Calculated properties

Q: What does r²SCAN+rVV10 give for ZnN4H8Te (P2_1, #4)?
A: The mean Bader basin volume V_Bader of Zn is 14.5 Å³, the mean Bader basin volume V_Bader of N is 13.4 Å³, the mean Bader basin volume V_Bader of H is 3.8 Å³ and the mean Bader basin volume V_Bader of Te is 46.3 Å³.

Task: estimate the r2SCAN meta-GGA result for BaMgZn2Si2 (P-3m1).
Answer: mean Bader basin volume V_Bader of Ba 27.6 Å³, mean Bader basin volume V_Bader of Mg 6.3 Å³, mean Bader basin volume V_Bader of Zn 19.2 Å³ and mean Bader basin volume V_Bader of Si 27.7 Å³

Q: What does r2SCAN meta-GGA give for Ba4ZrTi3O12 (I4mm)?
A: The mean Bader basin volume V_Bader of Ba is 20.9 Å³, the mean Bader basin volume V_Bader of Zr is 9.8 Å³, the mean Bader basin volume V_Bader of Ti is 7.1 Å³ and the mean Bader basin volume V_Bader of O is 12.7 Å³.

Task: estimate the r2SCAN meta-GGA result for LaGe2 (Cmmm).
Answer: mean Bader basin volume V_Bader of La 23.6 Å³ and mean Bader basin volume V_Bader of Ge 24.5 Å³

Task: estimate the r2SCAN meta-GGA result for Ba3CrN3 (P6_3/m, #176).
Answer: mean Bader basin volume V_Bader of Ba 29.5 Å³, mean Bader basin volume V_Bader of Cr 14.6 Å³ and mean Bader basin volume V_Bader of N 18.3 Å³

Task: estimate the r2SCAN meta-GGA result for CaLa2Ag6 (P6/mmm, #191).
Answer: mean Bader basin volume V_Bader of Ca 15.2 Å³, mean Bader basin volume V_Bader of La 23.6 Å³ and mean Bader basin volume V_Bader of Ag 26.2 Å³

Q: What does r2SCAN meta-GGA give for CaIr3Si2 (P6/mmm, #191)?
A: The mean Bader basin volume V_Bader of Ca is 12.9 Å³, the mean Bader basin volume V_Bader of Ir is 21.7 Å³ and the mean Bader basin volume V_Bader of Si is 9.9 Å³.

Q: What does r2SCAN meta-GGA give for CaBi2O3(TeO3) (R3)?
A: The mean Bader basin volume V_Bader of Ca is 12.4 Å³, the mean Bader basin volume V_Bader of Bi is 20.2 Å³, the mean Bader basin volume V_Bader of Te is 16.9 Å³ and the mean Bader basin volume V_Bader of O is 14.8 Å³.

Task: estimate the r2SCAN meta-GGA result for VCrFe6 (Pm-3, #200).
Answer: mean Bader basin volume V_Bader of V 10.5 Å³, mean Bader basin volume V_Bader of Cr 11.4 Å³ and mean Bader basin volume V_Bader of Fe 12.6 Å³

Task: estimate the r2SCAN meta-GGA result for SrPt2ZnSi2 (P-3m1).
Answer: mean Bader basin volume V_Bader of Sr 18.9 Å³, mean Bader basin volume V_Bader of Pt 25.5 Å³, mean Bader basin volume V_Bader of Zn 11.1 Å³ and mean Bader basin volume V_Bader of Si 15.4 Å³

Q: What does r2SCAN meta-GGA give for HfTiPdAg (P4mm, #99)?
A: The mean Bader basin volume V_Bader of Hf is 17.1 Å³, the mean Bader basin volume V_Bader of Ti is 13.5 Å³, the mean Bader basin volume V_Bader of Pd is 19.8 Å³ and the mean Bader basin volume V_Bader of Ag is 19.5 Å³.

Task: estimate the r2SCAN meta-GGA result for SrRh6Ge4 (P-6m2).
Answer: mean Bader basin volume V_Bader of Sr 16.4 Å³, mean Bader basin volume V_Bader of Rh 16.9 Å³ and mean Bader basin volume V_Bader of Ge 13.7 Å³

Q: What does r²SCAN+rVV10 give for In4Bi3 (R-3, #148)?
A: The mean Bader basin volume V_Bader of In is 26.4 Å³ and the mean Bader basin volume V_Bader of Bi is 33.9 Å³.

Task: estimate the r2SCAN meta-GGA result for AcRuPN (P4/nmm, #129).
Answer: mean Bader basin volume V_Bader of Ac 22.9 Å³, mean Bader basin volume V_Bader of Ru 16.3 Å³, mean Bader basin volume V_Bader of P 11.9 Å³ and mean Bader basin volume V_Bader of N 16.2 Å³

Q: What does r²SCAN+U+rVV10 give for CrF5 (chromium pentafluoride) (Pbcm, #57)?
A: The mean Bader basin volume V_Bader of Cr is 5.9 Å³ and the mean Bader basin volume V_Bader of F is 13.8 Å³.

Task: estimate the r2SCAN meta-GGA result for LaGeF (Cmcm, #63).
Answer: mean Bader basin volume V_Bader of La 20.7 Å³, mean Bader basin volume V_Bader of Ge 25.9 Å³ and mean Bader basin volume V_Bader of F 13.0 Å³

Task: estimate the r2SCAN meta-GGA result for Sc4CoAg (F-43m).
Answer: mean Bader basin volume V_Bader of Sc 14.4 Å³, mean Bader basin volume V_Bader of Co 29.6 Å³ and mean Bader basin volume V_Bader of Ag 29.1 Å³

Task: estimate the r2SCAN meta-GGA result for AgAuZn4 (C2/m).
Answer: mean Bader basin volume V_Bader of Ag 17.1 Å³, mean Bader basin volume V_Bader of Au 19.8 Å³ and mean Bader basin volume V_Bader of Zn 13.5 Å³

Task: estimate the r2SCAN meta-GGA result for SrTh(PO4)2 (C2).
Answer: mean Bader basin volume V_Bader of Sr 17.3 Å³, mean Bader basin volume V_Bader of Th 17.3 Å³, mean Bader basin volume V_Bader of P 2.8 Å³ and mean Bader basin volume V_Bader of O 15.6 Å³

Q: What does r2SCAN meta-GGA give for LaMgAu2Al2 (P-3m1)?
A: The mean Bader basin volume V_Bader of La is 23.6 Å³, the mean Bader basin volume V_Bader of Mg is 5.9 Å³, the mean Bader basin volume V_Bader of Au is 35.7 Å³ and the mean Bader basin volume V_Bader of Al is 12.5 Å³.

Task: estimate the r2SCAN meta-GGA result for RhIrZn6 (Pmm2).
Answer: mean Bader basin volume V_Bader of Rh 17.7 Å³, mean Bader basin volume V_Bader of Ir 20.0 Å³ and mean Bader basin volume V_Bader of Zn 11.8 Å³

Q: What does r²SCAN+U give for La2CrO5 (Pnma, #62)?
A: The mean Bader basin volume V_Bader of La is 18.8 Å³, the mean Bader basin volume V_Bader of Cr is 8.0 Å³ and the mean Bader basin volume V_Bader of O is 15.0 Å³.

Q: What does r²SCAN+rVV10 give for InPaBr6 (C2/m, #12)?
A: The mean Bader basin volume V_Bader of In is 31.1 Å³, the mean Bader basin volume V_Bader of Pa is 19.0 Å³ and the mean Bader basin volume V_Bader of Br is 40.0 Å³.

Task: estimate the r2SCAN meta-GGA result for TiPdGe (P6_3mc, #186).
Answer: mean Bader basin volume V_Bader of Ti 10.8 Å³, mean Bader basin volume V_Bader of Pd 19.5 Å³ and mean Bader basin volume V_Bader of Ge 17.4 Å³

Q: What does r²SCAN+rVV10 give for C18H18N6O12 (P-1)?
A: The mean Bader basin volume V_Bader of C is 9.0 Å³, the mean Bader basin volume V_Bader of H is 5.1 Å³, the mean Bader basin volume V_Bader of O is 16.4 Å³ and the mean Bader basin volume V_Bader of N is 8.0 Å³.

Q: What does r²SCAN+rVV10 give for Na2LiIBr6 (P1, #1)?
A: The mean Bader basin volume V_Bader of Na is 10.2 Å³, the mean Bader basin volume V_Bader of Li is 3.9 Å³, the mean Bader basin volume V_Bader of I is 31.1 Å³ and the mean Bader basin volume V_Bader of Br is 41.4 Å³.

Q: What does r2SCAN meta-GGA give for La3Rh2Zn9 (Immm, #71)?
A: The mean Bader basin volume V_Bader of La is 22.2 Å³, the mean Bader basin volume V_Bader of Rh is 20.5 Å³ and the mean Bader basin volume V_Bader of Zn is 17.3 Å³.

Q: What does r2SCAN meta-GGA give for TiAg4 (I4/m, #87)?
A: The mean Bader basin volume V_Bader of Ti is 11.5 Å³ and the mean Bader basin volume V_Bader of Ag is 18.4 Å³.

Task: estimate the r²SCAN+rVV10 result for ZrGeTe3Se (Cmc21).
Answer: mean Bader basin volume V_Bader of Zr 14.5 Å³, mean Bader basin volume V_Bader of Ge 19.9 Å³, mean Bader basin volume V_Bader of Te 36.0 Å³ and mean Bader basin volume V_Bader of Se 30.4 Å³

Q: What does r2SCAN meta-GGA give for Y(ClO4)3 (P63/m)?
A: The mean Bader basin volume V_Bader of Y is 12.0 Å³, the mean Bader basin volume V_Bader of Cl is 5.1 Å³ and the mean Bader basin volume V_Bader of O is 14.7 Å³.

Task: estimate the r2SCAN meta-GGA result for GdAg2InO4 (P-3m1, #164).
Answer: mean Bader basin volume V_Bader of Ag 23.1 Å³, mean Bader basin volume V_Bader of Gd 14.2 Å³, mean Bader basin volume V_Bader of In 12.7 Å³ and mean Bader basin volume V_Bader of O 13.8 Å³

Q: What does r²SCAN+rVV10 give for CsLiMg2Cl6 (C2/c)?
A: The mean Bader basin volume V_Bader of Cs is 38.3 Å³, the mean Bader basin volume V_Bader of Li is 3.7 Å³, the mean Bader basin volume V_Bader of Mg is 5.9 Å³ and the mean Bader basin volume V_Bader of Cl is 36.3 Å³.